Relaxed structures from a DFT study of Cu on Zn's site in MgZnSe2 (P-4m2)

They can include metastable forms and reference structures, such as a clean host or a free molecule. Learned potentials proposed many of the starting structures, and made any amorphous part.

A periodic cell (CuMg12Se24Zn11, charge +3, net moment 2 μB), relaxed in HSE06 with forces of up to 0.28 eV/Å left:
48
Lattice="-4.0806 -8.1612 -5.8158 4.0806 -8.1612 5.8158 -8.1612 4.0806 5.8158" pbc="T T T"
Zn -6.623 -6.104 -2.567
Cu -2.062 -6.145 -2.524
Se -2.002 -12.241 -1.459
Se -6.127 -8.17 -1.512
Se -6.129 -4.037 -1.479
Se -2.001 -8.179 -1.365
Se -1.999 -4.083 -1.38
Mg -8.273 -4.19 -0.125
Mg -4.101 -12.201 -0.026
Mg -8.177 -8.143 0.04
Mg -4.133 -8.135 0.071
Mg -4.106 -4.125 0.074
Mg 0.067 -4.104 0.141
Mg 0.057 -8.146 0.165
Se -9.066 -2.005 1.172
Se -4.08 -10.203 1.5
Se -8.189 -6.07 1.512
Se -4.068 -2.045 1.518
Se 0.011 -10.225 1.633
Se -4.036 -6.122 1.561
Se 0.014 -6.12 1.65
Se 0.037 -2.018 1.609
Zn -6.158 -10.217 2.786
Zn -6.116 -6.069 2.806
Zn -2.098 -10.173 2.899
Zn 2.062 -10.207 2.947
Zn -10.163 -6.126 2.941
Zn -2.039 -2.066 2.91
Zn -2.036 -6.125 2.996
Zn -5.644 -2.046 3.297
Se -6.115 -12.297 4.09
Se -6.169 -8.137 4.097
Se -2.055 -8.199 4.342
Se -6.18 -4.119 4.312
Se -2.071 -4.067 4.317
Se -6.144 0.042 4.302
Se 2.089 -8.171 4.357
Mg -4.195 -7.985 5.622
Mg -8.062 -7.956 5.727
Mg -8.031 3.876 5.699
Mg 0.005 -8.191 5.806
Mg -4.106 -4.117 5.823
Se -7.301 -10.2 6.973
Se -4.136 -6.167 7.328
Se 0.011 -6.123 7.253
Se -4.13 -2.056 7.29
Zn -2.049 -6.188 8.575
Zn -6.071 -2.041 8.752

A periodic cell (CuMg12Se24Zn11, charge +2, net moment 3 μB), relaxed in DD-RSH-CAM with forces of up to 0.10 eV/Å left:
48
Lattice="-4.0806 -8.1612 -5.8158 4.0806 -8.1612 5.8158 -8.1612 4.0806 5.8158" pbc="T T T"
Zn -6.174 -6.116 -2.884
Se -2.041 -12.245 -1.501
Se -6.138 -8.17 -1.497
Se -2.05 -8.172 -1.549
Se -6.132 -4.064 -1.49
Se -2.044 -4.068 -1.548
Mg -0.003 -12.245 -0.001
Mg -4.083 -8.155 -0.027
Mg -8.159 -4.067 0.008
Mg -4.072 -4.092 -0.022
Se -4.079 -10.187 1.507
Se -0.009 -10.188 1.503
Se -8.154 -6.115 1.52
Se -4.082 -6.126 1.512
Se -0.01 -6.121 1.511
Se -4.071 -2.053 1.503
Se -0.014 -2.05 1.497
Se -0.045 -14.28 1.565
Se -8.118 -2.036 1.582
Zn -6.11 -10.199 2.901
Zn -2.043 -10.194 2.898
Zn -10.215 -6.159 2.864
Zn -6.115 -6.126 2.912
Zn -2.047 -6.122 2.907
Cu -10.209 -2.039 2.862
Zn -6.06 -2.041 2.938
Zn -2.044 -2.044 2.899
Se -6.109 -12.232 4.319
Se -6.116 -8.168 4.32
Se -2.04 -8.166 4.323
Se 2.049 -8.155 4.317
Se -6.114 -4.09 4.322
Se -2.045 -4.08 4.314
Se -6.111 0.007 4.322
Mg -8.151 -12.234 5.813
Mg -4.078 -8.17 5.816
Mg 0.009 -8.163 5.81
Mg -8.18 -4.066 5.786
Mg -4.08 -4.076 5.815
Mg -0.004 -4.073 5.809
Mg -8.172 -0.013 5.787
Mg -4.084 -0.002 5.821
Se -4.067 -6.124 7.336
Se -0.013 -6.117 7.328
Se -4.077 -2.04 7.34
Zn -6.122 -6.081 8.685
Zn -2.029 -6.116 8.734
Zn -6.127 -2.039 8.705

A periodic cell (CuMg12Se24Zn11, charge +1, net moment 2 μB), relaxed in DD-RSH-CAM with forces of up to 0.15 eV/Å left:
48
Lattice="-4.0806 -8.1612 -5.8158 4.0806 -8.1612 5.8158 -8.1612 4.0806 5.8158" pbc="T T T"
Zn -6.188 -6.112 -2.883
Se -2.045 -12.24 -1.504
Se -6.113 -8.16 -1.511
Se -2.036 -8.165 -1.536
Se -6.13 -4.071 -1.495
Se -2.033 -4.084 -1.541
Mg -8.142 -8.156 0.001
Mg -4.083 -8.158 0
Mg -8.164 -4.067 0.018
Mg -4.082 -4.086 -0.005
Se -0.062 -14.278 1.55
Se -4.077 -10.197 1.504
Se -0.01 -10.208 1.518
Se -8.147 -6.116 1.516
Se -4.074 -6.121 1.5
Se -0.014 -6.124 1.515
Se -4.08 -2.046 1.505
Se -0.01 -2.032 1.509
Se -8.135 -2.036 1.583
Zn -10.197 -6.136 2.844
Cu -10.194 -2.035 2.812
Zn -6.111 -10.199 2.907
Zn -2.059 -10.201 2.921
Zn -6.105 -6.126 2.913
Zn -2.063 -6.126 2.927
Zn -2.061 -2.04 2.917
Zn -6.082 -2.042 2.951
Se -6.113 -12.228 4.321
Se -6.115 -8.168 4.316
Se -2.056 -8.168 4.317
Se 2.034 -8.16 4.31
Se -6.106 -4.094 4.32
Se -2.041 -4.078 4.303
Se -6.103 0.01 4.322
Mg -8.152 -12.231 5.802
Mg -8.15 -8.166 5.802
Mg -4.089 -8.17 5.83
Mg -0.021 -8.165 5.821
Mg -8.147 -4.08 5.8
Mg -4.067 -4.08 5.817
Mg -0.021 -4.072 5.823
Mg -8.148 -0.005 5.799
Se -4.07 -6.122 7.329
Se -0.025 -6.119 7.317
Se -4.073 -2.037 7.328
Zn -6.112 -6.106 8.665
Zn -2.037 -6.113 8.738
Zn -6.117 -2.041 8.676

A periodic cell (CuMg12Se24Zn11, net moment 1 μB), relaxed in DD-RSH-CAM with forces of up to 0.11 eV/Å left:
48
Lattice="-4.0806 -8.1612 -5.8158 4.0806 -8.1612 5.8158 -8.1612 4.0806 5.8158" pbc="T T T"
Zn -2.041 -10.179 -2.906
Zn -6.127 -6.122 -2.911
Cu -2.044 -6.121 -2.904
Se -2.04 -12.233 -1.509
Se -6.132 -8.161 -1.504
Se -2.051 -8.126 -1.507
Se -6.119 -4.076 -1.511
Se -2.033 -4.087 -1.475
Mg -0.006 -12.245 -0.006
Mg -8.165 -8.156 0.009
Mg -4.094 -8.153 0.004
Mg 0.001 -8.153 0.003
Mg -8.16 -4.09 -0.013
Mg -4.088 -4.084 0.007
Se -0.013 -14.303 1.492
Se -4.077 -10.199 1.499
Se 0.005 -10.203 1.497
Se -8.163 -6.115 1.512
Se -4.088 -6.12 1.519
Se 0 -6.119 1.516
Se -8.148 -2.046 1.489
Se -4.085 -2.037 1.503
Se -0.003 -2.034 1.513
Zn -6.118 -10.199 2.899
Zn -2.033 -10.202 2.898
Zn -6.127 -6.119 2.919
Zn -2.042 -6.119 2.913
Zn -6.12 -2.038 2.91
Zn -2.047 -2.04 2.912
Se -6.12 -12.238 4.3
Se -6.122 -8.166 4.31
Se -2.038 -8.168 4.306
Se 2.036 -8.165 4.301
Se -6.121 -4.079 4.317
Se -2.045 -4.08 4.313
Se -6.116 0.005 4.312
Mg -4.075 -8.156 5.807
Mg 0.004 -8.162 5.809
Mg -4.082 -4.081 5.822
Mg 0.003 -4.078 5.809
Mg -8.145 0.004 5.832
Se -4.078 -6.124 7.323
Se 0.001 -6.12 7.312
Se -4.082 -2.038 7.322
Zn -6.119 -6.138 8.724
Zn -2.036 -6.122 8.723
Zn -6.12 -2.036 8.723
Mg -4.088 -4.096 11.611

A periodic cell (CuMg12Se24Zn11, charge -1), relaxed in DD-RSH-CAM:
48
Lattice="-4.0806 -8.1612 -5.8158 4.0806 -8.1612 5.8158 -8.1612 4.0806 5.8158" pbc="T T T"
Zn -2.037 -10.175 -2.872
Zn -6.095 -6.117 -2.948
Cu -2.042 -6.13 -2.905
Se -2.039 -12.25 -1.508
Se -6.124 -8.156 -1.506
Se -2.041 -8.166 -1.506
Se -6.13 -4.086 -1.51
Se -2.045 -4.081 -1.51
Mg -0.012 -16.291 0.027
Mg -0.006 -12.268 0.026
Mg -4.075 -12.241 0.001
Mg -8.161 -8.156 -0.003
Mg -4.052 -8.163 -0.024
Mg -0.029 -8.169 -0.025
Mg -8.154 -4.051 0.025
Mg -4.057 -4.069 -0.029
Mg -0.035 -4.068 -0.026
Se -0.003 -14.28 1.508
Se -4.09 -10.199 1.51
Se 0.004 -10.196 1.506
Se -8.161 -6.124 1.507
Se -4.085 -6.116 1.497
Se 0.003 -6.118 1.493
Se -8.16 -2.041 1.509
Se -4.072 -2.037 1.507
Se 0.014 -2.042 1.504
Zn -6.121 -10.202 2.928
Zn -2.034 -10.208 2.907
Zn 2.033 -10.233 2.944
Zn -6.12 -6.118 2.909
Zn -2.038 -6.118 2.891
Zn 2.034 -6.123 2.905
Zn -6.147 -2.04 2.87
Zn -2.025 -2.027 2.899
Se -6.125 -12.245 4.322
Se -6.119 -8.155 4.319
Se -2.042 -8.153 4.303
Se 2.038 -8.156 4.306
Se -6.115 -4.076 4.311
Se -2.036 -4.077 4.306
Se -6.12 -0.006 4.313
Mg -4.073 -8.191 5.843
Mg 0 -8.16 5.814
Mg -4.08 -4.084 5.815
Se -4.087 -6.117 7.321
Se -0.02 -6.119 7.323
Se -4.076 -2.04 7.322
Zn -2.056 -6.124 8.735

A periodic cell (CuMg12Se24Zn11, charge +3, net moment 2 μB), relaxed in DD-RSH-CAM:
48
Lattice="-4.0806 -8.1612 -5.8158 4.0806 -8.1612 5.8158 -8.1612 4.0806 5.8158" pbc="T T T"
Zn -6.606 -6.101 -2.57
Cu -2.031 -6.124 -2.224
Se -1.929 -12.267 -1.475
Se -6.115 -8.176 -1.502
Se -2.013 -8.303 -1.378
Se -6.158 -4.028 -1.449
Se -2.021 -3.94 -1.378
Mg -8.321 -4.104 -0.116
Mg -4.051 -12.216 -0.039
Mg -4.11 -8.171 0.049
Mg -8.168 -8.129 0.013
Mg 0.027 -8.188 0.125
Mg -4.106 -4.078 0.052
Mg 0.039 -4.056 0.106
Se 0.857 -14.285 1.309
Se -9.003 -2.023 1.293
Se -4.098 -10.223 1.491
Se -8.176 -6.058 1.451
Se -4.01 -6.12 1.501
Se -4.083 -2.03 1.516
Se -0.003 -10.233 1.596
Se 0.021 -6.12 1.566
Se 0.047 -2.002 1.562
Zn -6.18 -10.252 2.811
Zn -6.111 -6.031 2.774
Zn -2.09 -10.184 2.907
Zn -10.154 -6.178 2.911
Zn -2.015 -2.054 2.885
Zn -2.018 -6.125 2.98
Zn 2.071 -6.139 2.974
Zn -5.689 -2.033 3.278
Se -6.161 -12.323 4.091
Se -6.183 -8.131 4.05
Se -2.098 -8.188 4.336
Se -6.168 -4.121 4.318
Se -2.025 -4.064 4.306
Se -6.151 0.057 4.313
Se 2.084 -8.149 4.363
Mg -4.237 -8.101 5.681
Mg -8.039 3.988 5.75
Mg -0.006 -8.193 5.79
Mg -8.022 -8.058 5.804
Mg -4.076 -4.135 5.793
Se 0.022 -6.128 7.232
Se -4.154 -2.057 7.243
Se -4.146 -6.177 7.265
Zn -2.069 -6.203 8.546
Zn -6.101 -6.059 8.738

A periodic cell (CuMg12Se24Zn11, charge +1, net moment 2 μB), relaxed in DD-RSH-CAM with forces of up to 0.12 eV/Å left:
48
Lattice="-4.0806 -8.1612 -5.8158 4.0806 -8.1612 5.8158 -8.1612 4.0806 5.8158" pbc="T T T"
Zn -6.11 -6.122 -2.907
Se -2.05 -12.222 -1.509
Se -6.124 -8.15 -1.506
Se -2.036 -8.159 -1.475
Se -6.103 -4.088 -1.515
Se -2.037 -4.079 -1.472
Mg -4.112 -8.148 0.023
Mg -8.157 -4.082 -0.036
Mg -4.106 -4.074 0.038
Se 0.022 -14.285 1.482
Se -4.066 -10.197 1.497
Se -0.002 -10.222 1.522
Se -8.165 -6.11 1.5
Se -4.085 -6.117 1.522
Se -0.009 -6.114 1.546
Se -8.203 -2.053 1.514
Se -4.101 -2.036 1.52
Se -0.031 -2.018 1.523
Zn -6.109 -10.204 2.888
Zn -2.053 -10.202 2.922
Zn -10.206 -6.113 2.856
Zn -6.127 -6.111 2.91
Zn -2.062 -6.121 2.942
Cu -10.203 -2.02 2.874
Zn -6.143 -2.037 2.919
Zn -2.079 -2.038 2.934
Se -6.107 -12.252 4.274
Se -6.112 -8.163 4.289
Se -2.03 -8.169 4.314
Se 2.034 -8.171 4.316
Se -6.132 -4.078 4.319
Se -2.046 -4.076 4.319
Se -6.129 0.003 4.311
Mg -8.144 -8.152 5.775
Mg -4.077 -8.172 5.796
Mg -0.009 -8.167 5.834
Mg -8.14 -4.069 5.843
Mg -4.086 -4.084 5.815
Mg -0.015 -4.077 5.823
Mg -8.134 0.004 5.841
Mg -4.087 -0.001 5.804
Se -4.067 -6.14 7.32
Se 0.031 -6.119 7.307
Se -4.081 -2.037 7.321
Zn -6.101 -6.118 8.688
Zn -2.007 -6.135 8.704
Zn -6.108 -2.042 8.71
Mg -4.055 -4.094 11.588

A periodic cell (CuMg12Se24Zn11, charge +1, net moment 2 μB), relaxed in r2SCAN+rVV10:
48
Lattice="-4.0806 -8.1612 -5.8158 4.0806 -8.1612 5.8158 -8.1612 4.0806 5.8158" pbc="T T T"
Mg -4.079 -8.147 -5.803
Zn -6.197 -6.11 -2.88
Se -2.043 -8.12 -1.61
Se -2.044 -4.114 -1.61
Se -2.037 -12.238 -1.526
Se -6.126 -8.162 -1.529
Se -6.142 -4.066 -1.511
Mg 0.003 -12.251 0.01
Mg -8.148 -8.161 0.008
Mg -4.082 -8.144 -0.022
Mg -8.171 -4.072 0.033
Mg -4.082 -4.107 -0.017
Se -4.072 -10.188 1.512
Se -0.017 -10.193 1.513
Se -8.15 -6.121 1.544
Se -4.074 -6.129 1.528
Se -0.011 -6.127 1.529
Se -4.053 -2.056 1.501
Se -0.014 -2.05 1.51
Se -0.026 -14.277 1.629
Se -8.14 -2.033 1.641
Cu -10.2 -2.033 2.805
Zn -6.109 -10.201 2.906
Zn -2.051 -10.198 2.914
Zn -10.211 -6.138 2.852
Zn -6.106 -6.129 2.919
Zn -2.05 -6.121 2.925
Zn -6.045 -2.044 2.944
Zn -2.046 -2.04 2.913
Se -6.119 -12.228 4.309
Se -6.119 -8.172 4.306
Se -2.055 -8.168 4.3
Se 2.044 -8.164 4.29
Se -6.104 -4.09 4.299
Se -2.038 -4.077 4.286
Se -6.108 0 4.306
Mg -4.088 -8.162 5.84
Mg -0.007 -8.16 5.816
Mg -8.161 -4.065 5.788
Mg -4.064 -4.076 5.82
Mg -0.006 -4.075 5.814
Mg -8.165 -0.021 5.792
Se -0.029 -6.115 7.335
Se -4.073 -6.115 7.356
Se -4.078 -2.04 7.356
Zn -6.125 -6.099 8.668
Zn -2.038 -6.118 8.744
Zn -6.124 -2.039 8.694
